At the DFT-PBEsol level, the (0001) surface of HgPd2Te3 (P-3m1) shows a work function φ of 4.81 eV.